## Mg5S4Te (R3m)
PBEsol results
E_form: -1.26 eV per atom

## tetragonal RhCuAl4 (P4/mmm, #123)
MS2 results
remark: doubtful: it includes the strain energy of another functional's geometry
E_form: -0.34 eV per atom